Calculations on the 193Ir Mössbauer spectrum of Fe4Rh2Ir3 (space group C2/m) with r²SCAN yield a mean isomer shift against Ir metal of 0.70 mm/s.

Calculations on the 193Ir Mössbauer spectrum of triclinic intermetallic Ni2Ir2Cu (space group P-1, triclinic) with r²SCAN yield a mean isomer shift against Ir metal of 0.68 mm/s.

Calculations on the 193Ir Mössbauer spectrum of Ca2Ir5InB2 (space group P4/mbm) with r²SCAN yield a mean isomer shift against Ir metal of -0.35 mm/s.

Calculations on the 193Ir Mössbauer spectrum of orthorhombic intermetallic MoCrIr2 (space group Pmm2, orthorhombic) with r²SCAN yield a mean isomer shift against Ir metal of 1.10 mm/s.

With r²SCAN, we obtain for the 193Ir Mössbauer spectrum of monoclinic GeIrSe (space group P2_1, monoclinic) a mean isomer shift against Ir metal of -0.32 mm/s.

With r²SCAN, we obtain for the 193Ir Mössbauer spectrum of HfZrIr2As2 (space group Pm) a mean isomer shift against Ir metal of 0.33 mm/s.

With r²SCAN, we obtain for the 193Ir Mössbauer spectrum of orthorhombic intermetallic Zr3FeIr2 (space group Cmmm, orthorhombic) a mean isomer shift against Ir metal of 1.71 mm/s.

With r²SCAN, we obtain for the 193Ir Mössbauer spectrum of TaIr4Al3 (space group P4/mmm) a mean isomer shift against Ir metal of -0.02 mm/s.

Calculations on the 193Ir Mössbauer spectrum of tetragonal intermetallic NiRu4Ir5 (space group P4/mmm, tetragonal) with r²SCAN yield a mean isomer shift against Ir metal of 0.74 mm/s.

With r²SCAN, we obtain for the 193Ir Mössbauer spectrum of tetragonal intermetallic MoFe3Ir12 (space group P4/mmm, tetragonal) a mean isomer shift against Ir metal of 0.42 mm/s.

Calculations on the 193Ir Mössbauer spectrum of orthorhombic LaIr2Si4 (lanthanum iridium silicide) (space group Pnma, orthorhombic) with r²SCAN yield a mean isomer shift against Ir metal of 0.55 mm/s.

Calculations on the 193Ir Mössbauer spectrum of monoclinic intermetallic Ti6Ir5Pt (space group C2/m, monoclinic) with r²SCAN yield a mean isomer shift against Ir metal of 1.22 mm/s.

With r²SCAN, we obtain for the 193Ir Mössbauer spectrum of Y2Ir3AuGa4 (space group P-4m2) a mean isomer shift against Ir metal of 0.55 mm/s.

Calculations on the 193Ir Mössbauer spectrum of tetragonal Y2NiIr3P4 (yttrium nickel iridium phosphide) (space group P-4m2, tetragonal) with r²SCAN yield a mean isomer shift against Ir metal of 0.44 mm/s.

With r²SCAN, we obtain for the 193Ir Mössbauer spectrum of LaIr2GeAs (space group P4/nmm) a mean isomer shift against Ir metal of -0.13 mm/s.

Calculations on the 193Ir Mössbauer spectrum of Ca2Ir4ZnGa3 (space group P-4m2) with r²SCAN yield a mean isomer shift against Ir metal of 0.41 mm/s.

Calculations on the 193Ir Mössbauer spectrum of SrIr2GaSn (space group P4/nmm) with r²SCAN yield a mean isomer shift against Ir metal of -0.03 mm/s.

Calculations on the 193Ir Mössbauer spectrum of monoclinic intermetallic La4Ir2Zn (space group Cm, monoclinic) with r²SCAN yield a mean isomer shift against Ir metal of 2.72 mm/s.

With r²SCAN, we obtain for the 193Ir Mössbauer spectrum of NiIr3 (space group R-3m) a mean isomer shift against Ir metal of 0.28 mm/s.

With r²SCAN, we obtain for the 193Ir Mössbauer spectrum of tetragonal intermetallic Ir3PdGa4 (space group P4/mmm, tetragonal) a mean isomer shift against Ir metal of -1.09 mm/s.

With r²SCAN, we obtain for the 193Ir Mössbauer spectrum of orthorhombic Hf2Ir5Ge (hafnium iridium germanide) (space group Pbam, orthorhombic) a mean isomer shift against Ir metal of 0.05 mm/s.

With r²SCAN, we obtain for the 193Ir Mössbauer spectrum of orthorhombic intermetallic CoNi5Ir6 (space group Immm, orthorhombic) a mean isomer shift against Ir metal of 0.57 mm/s.

With r²SCAN, we obtain for the 193Ir Mössbauer spectrum of tetragonal intermetallic Rh12Ir3Cu (space group P4/mmm, tetragonal) a mean isomer shift against Ir metal of 0.71 mm/s.

With r²SCAN, we obtain for the 193Ir Mössbauer spectrum of orthorhombic intermetallic VFe2Ir5 (space group Fmm2, orthorhombic) a mean isomer shift against Ir metal of 0.67 mm/s.